Q: What does LAK with a full core hole on r²SCAN geometries give for an O atom (neighbours Ga at 1.91 Å (which has 5 O), Zn at 2.01 Å (5 O), In at 2.08 Å (4 O); 2.61 Å from the defect) at an O vacancy (charge 0; the missing O was bonded to 2 In, 1 Ga and 1 Zn; nearest metals In at 1.8 Å, Zn at 1.9 Å, Ga at 2.2 Å, In at 2.7 Å and Zn at 3.2 Å) in a-InGaZnO₄ (1 eV broadening, energy scale calibrated to ZnO's measured peak) (remark: such values missed their lab check; a learned potential made the glass)?
A: The oxygen K-edge XAS onset (0.25 Mb cross-section threshold) is 531.19 eV, the centroid energy of the O K-edge absorption spectrum between 528 and 548 eV is 538.44 eV, the oxygen K-edge absorption peak energy (1st of 3 peaks) is 533.5 eV, the O K-edge NEXAFS peak energy (2nd peak out of 3) is 539.6 eV and the oxygen K-edge NEXAFS peak position (3rd peak out of 3) is 545.5 eV.